Simulation summary

| crystal | space group | functional | ΔH_f [eV/atom] |
|---|---|---|---|
| S3ScSn | No. 146 | r²SCAN+rVV10 | -1.27 |